Calculations on a surface W atom (bonded to H and 10 W, and to B of the adsorbate; level with the adsorbate-free surface's top heavy atom; one of 2 alike) beside the adsorbed product of the step B2H6 → H* + B2H5* (B2H6 dissociates at its B-H bond) on clean (110) surface of tungsten (at a coverage of 0.88/nm²) with PBEsol ΔSCF on r²SCAN+rVV10 geometries (remark: its lab check passed, but had no case like this; the product may have lower forms) yield an E_B(W 4f7/2) (E_F = 0, calibrated to one experimental line) of 31.19 eV and a W 4f7/2 core-level shift with respect to the substrate line of -0.20 eV.